r2SCAN+U, with Eu²⁺ and U = 5 eV predicts that orthorhombic EuMgHF<sub>3</sub> [#36] has a r2SCAN+U bandgap with 4f electrons treated as valence of 3.66 eV. r2SCAN+U, with Eu²⁺ and U = 5 eV predicts that orthorhombic europium carbodiimide [#58] has a r2SCAN+U bandgap with 4f electrons treated as valence of 2.52 eV. r2SCAN+U, with Eu²⁺ and U = 5 eV gives orthorhombic Eu<sub>2</sub>(CO<sub>3</sub>)F<sub>2</sub> [#42] a r2SCAN+U bandgap with 4f electrons treated as valence of 3.12 eV. r2SCAN+U, with Eu²⁺ and U = 5 eV gives EuZn2P2 [P-3m1] a r2SCAN+U bandgap with 4f electrons treated as valence of 0.36 eV.